| formula | symmetry | case | functional | remark | result |
|---|---|---|---|---|---|
| Co12Mo2TiW | #187 | substitutional lead impurity at the molybdenum site, sublattice concentration 1/6 | r²SCAN+SOC | doubtful: it includes the strain energy of another functional's geometry | substitutional energy 2.70 eV |
| AgBaZn2 | #166 | neutral zinc on the silver site, 32-atom supercell | BEEF-vdW | - | mean density of states in a window of roughly ±0.4 eV centred on EF 0.681 states/eV per atom |
| Ge3La2Mg6 | #189 | (10-10) slab, 7.1 Å thick | PBEsol | - | theoretical electronic band gap 0.00 eV |
| Ag2Au3Zn2 | #12 | (001) slab, 6.3 Å thick | optB88-vdW | doubtful: it includes the strain energy of another functional's geometry | specific surface energy 1.61 J/m^2 |
| Al3Mn | #139 | substitutional lead impurity at the aluminum site (site 1 of 2), sublattice concentration 1/27 | PBEsol | - | lattice constant a 3.778 Å; c-axis length 7.919 Å; avg. dopant–NN distance (12 neighbors) 2.806 Å; change in cell volume per atom 2.674 % |
| Nb5Pd2 | #139 | (100) slab, 4.9 Å thick | r2SCAN | - | mean density of states in a window of roughly ±0.2 eV centred on EF 0.829 states/eV per atom |
| Al2CuPtRu2 | #123 | (110) slab, 6.4 Å thick | r2SCAN | - | theoretical electronic band gap 0.00 eV |
| Ag3AsS4 | #31 | substitutional selenium impurity at the silver site (site 2 of 2), sublattice concentration 1/12 | r²SCAN+rVV10 | doubtful: it includes the strain energy of another functional's geometry | substitutional energy 1.35 eV |
| double perovskite Ca2NiO6W | - | - | HSE06 | - | net magnetic moment μ 0.20 μB per atom |
| anti-Ruddlesden-Popper I2Na4O | - | substitutional tellurium impurity at the iodine site, sublattice concentration 1/10 | PBEsol | - | net spin magnetization integrated over the cell 1 μB; maximum local spin moment 0.270 μB |
| CdTe3Zn2 | #156 | neutral zinc vacancy (site 4 of 4), 36-atom supercell | LDA | doubtful: the moment doesn't fit the electron count, so bands are partly filled on this k-mesh | net spin magnetization integrated over the cell 0.755 μB; maximum local spin moment 0.115 μB |
| Ag8As | #139 | (100) slab, 13.0 Å thick | r2SCAN | - | mean density of states in a window of roughly ±0.2 eV centred on EF 0.339 states/eV per atom |
| Sb2SnZr5 | #15 | neutral zirconium vacancy (site 1 of 3), 32-atom supercell | r2SCAN | - | mean density of states in a window of roughly ±0.4 eV centred on EF 0.687 states/eV per atom |
| Au4NiSn10 | #166 | (0001) slab, 19.9 Å thick | r2SCAN | - | average nearest-neighbor distance 2.792 Å; distance between the top and bottom atomic planes of the slab 17.96 Å; minimum interatomic distance 2.661 Å |
| CrIr6Ti | #187 | substitutional nickel impurity at the iridium site (site 2 of 2), sublattice concentration 1/18 | r2SCAN | - | substitutional energy 0.47 eV |
| CN4Si2 | #41 | substitutional iridium impurity at the silicon site, sublattice concentration 1/8 | TASK | doubtful | theoretical widest gap in the density of states around EF 1.247 eV |
| TlCoCl3 | P63/mmc | neutral O interstitial, 30-atom cell, from the pure elements | r2SCAN | doubtful: the cells may be in different spin or electronic states, so their differences needn't come from the stated change | formation energy E_f 0.55 eV |
| AlBeGaSe4 | #82 | - | PBEsol | - | theoretical widest gap in the density of states around EF 1.770 eV; theoretical E_gap (HOMO-LUMO) 1.770 eV |
| CaSnO3 | R-3 | (10-11) surface, 9.1 Å film | LDA | doubtful: it includes the strain energy of another functional's geometry | specific surface energy 1.56 J/m^2 |
| Rb2Se5V | #5 | - | HSE06 | not the ground state | net magnetic moment μ 0.12 μB per atom |
| Ni4PdSc5 | #123 | - | r2SCAN | - | lattice constant a 3.174 Å; c-axis length 15.93 Å; density 5.856 g/cc; average nearest-neighbor distance 2.739 Å; minimum interatomic distance 2.725 Å |
| stannite-type Cu2S4SnZn | - | substitutional silver impurity at the copper site, sublattice concentration 1/10 | PET-MAD-S 1.6 (machine-learned potential) | - | substitutional energy 0.49 eV |
| Sr3ScTa2O9 | P-3m1 | Ba substituting for Sr (site 2 of 2), 1 in 6 | HSE06 | - | substitutional energy -0.06 eV |
| Al7RhRu6 | #123 | substitutional manganese impurity at the ruthenium site (site 3 of 3), 16.7% Mn-doped | HSE06 | - | mean density of states in a window of roughly ±0.4 eV centred on EF 0.391 states/eV per atom; spin polarisation of the electronic states near the Fermi level 12.60 %; net spin magnetization integrated over the cell 2.711 μB; maximum local spin moment 3.707 μB |